Compound & Space group & Case & Theory & Remark & Result \\
\hline
GaAlS3 & Cc, monoclinic & - & PET-OMat-S (machine-learned potential) & - & atomic volume 23 A^3/atom \\
TaS2 (tantalum disulfide) & - & 2D slab, bilayer, one layer rotated by 180°, S directly above S & LDA & - & vacuum work function 5.2 eV \\
LiSbSe2 & Pmmn & - & revTPSS & doubtful: the gap is so narrow that the bands may be inverted & average electron effective mass 0.05 mₑ \\
Cs2HgPbF6 & P4/mmm, tetragonal & SL with (m, n) = (1, 1) & SevenNet-l3i5 (machine-learned potential) & - & enthalpy of formation -2.3 eV/atom \\
GaSe & - & sheet & LDA & doubtful: it includes the strain energy of another functional's geometry & enthalpy of formation -0.5 eV/atom \\
RhNiCu & Imm2, orthorhombic & - & LDA & - & near-Fermi-level density of states (DOS, window half-width ≈ 0.4 eV) 1.417 states/eV per atom; spin polarization around the Fermi energy -21.07 %; largest atomic spin magnetic moment 0.532 μ_B \\
SnS2 (tin disulfide) & - & 2D slab & HSE06 & - & calculated direct band gap 2.689 eV \\
Pt2BiSn & P-6m2, hexagonal & - & r2SCAN & - & atomic volume 22 A^3/atom \\